Task: estimate the GGA-PBEsol result for the (101) surface of Na2Au (space group I4/mcm) (10.9 Å film).
Answer: density of states within about 0.2 eV of the Fermi level 0.315 states/eV per atom

Task: estimate the GGA-PBE result for Nb2CN (space group P3m1).
Answer: density of states within about 0.2 eV of the Fermi level 0.693 states/eV per atom and mean Fermi velocity 3.761 10⁵ m/s

Task: estimate the revPBE result for the (100) surface of V2Al5 (space group P4/mbm) (13.4 Å film).
Answer: density of states within about 0.2 eV of the Fermi level 0.855 states/eV per atom

Task: estimate the r²SCAN result for a (100) slab of Ta2Si (ditantalum silicide) (space group I4/mcm, tetragonal) (9.2 Å film).
Answer: density of states within about 0.2 eV of the Fermi level 0.784 states/eV per atom

Q: What does LDA give for the (001) orthorhombic molybdenum hemicarbide surface (10.4 Å film)?
A: The density of states within about 0.2 eV of the Fermi level is 0.709 states/eV per atom.

Task: estimate the GGA-PBEsol result for the (010) orthorhombic nickel monosilicide surface (space group Pnma, orthorhombic) (10.2 Å film).
Answer: density of states within about 0.2 eV of the Fermi level 0.358 states/eV per atom

Q: What does GGA-PBE give for the (100) ScAg2 surface (space group I4/mmm, tetragonal) (5.4 Å film)?
A: The density of states within about 0.2 eV of the Fermi level is 1.119 states/eV per atom.

Task: estimate the GGA-PBE result for the (11-20) BaPtSb surface (space group P-6m2, hexagonal) (4.6 Å film).
Answer: density of states within about 0.2 eV of the Fermi level 0.933 states/eV per atom

Task: estimate the GGA-PBE result for the (010) TiGeSi surface (space group Fdd2, orthorhombic) (4.3 Å film).
Answer: density of states within about 0.2 eV of the Fermi level 0.754 states/eV per atom

Q: What does vdW-DF2 give for the (10-10) surface of CoPd (space group P-3m1) (4.5 Å film)?
A: The density of states within about 0.2 eV of the Fermi level is 1.136 states/eV per atom, the spin polarisation near the Fermi level is -71.08 % and the largest spin moment on one atom is 1.907 μB.

Q: What does WC give for the (111) bcc indium metal surface (7.7 Å film) (remark: doubtful)?
A: The density of states within about 0.2 eV of the Fermi level is 0.455 states/eV per atom.

Task: estimate the GGA-PBEsol result for the (110) Ta2W2TiC5 surface (space group I4/mmm, tetragonal) (6.6 Å film).
Answer: density of states within about 0.2 eV of the Fermi level 0.549 states/eV per atom

Q: What does r²SCAN give for a slab model of the (001) surface of NbC (niobium(IV) carbide) (about 11 Å thick)?
A: The density of states within about 0.2 eV of the Fermi level is 0.349 states/eV per atom.

Task: estimate the LDA (VWN) result for Mg (magnesium metal) (space group R-3m, rhombohedral).
Answer: density of states within about 0.2 eV of the Fermi level 0.404 states/eV per atom

Task: estimate the WC result for C49 TiSi2 (space group Cmcm).
Answer: density of states within about 0.2 eV of the Fermi level 0.272 states/eV per atom

Q: What does AM05 give for the (11-20) surface of Si3CGe2 (space group P3m1) (5.5 Å film)?
A: The density of states within about 0.2 eV of the Fermi level is 0.406 states/eV per atom.